formula; space group; method; remark; result
Cs₂Na₂Sb₂O₅; Cm, monoclinic; PBE; -; "lattice constant a 10.67 Å; lattice constant b 6.820 Å; lattice constant c 7.829 Å; density 3.710 g/cm³; mean distance to the nearest neighbour 2.195 Å; β of the conventional cell 93.08 °"
FePd; Pm-3m, cubic; SevenNet-0 (machine-learned potential); not the ground state; volume 14.2 Å³/atom